## amorphous InGaZnO4 with 6.9 OH per nm², surface In atom (bonded to 5 O; 4.1 Å below the adsorbate-free surface's top heavy atom; one of 2 alike) beside the adsorbed product of the step O-H* + O-Mg(C5H5)* → (O)2Mg* + CpH (earlier: MgCp2 binds at O-H and loses Cp as CpH), coverage 0.86 per nm²
r2SCAN ΔSCF on r2SCAN+rVV10 geometries results
remark: its lab check passed, but had no case like this; one small patch, and a learned potential made the glass; the surface is metastable, as it has a lower form; the product may have lower forms
binding energy offset of the indium 3d5/2 photoemission peak from the substrate's own peak: -0.03 eV
initial-state component of the In 3d5/2 binding energy shift with respect to the substrate line: -0.08 eV
ΔBE_final(In 3d5/2) vs. substrate peak: 0.05 eV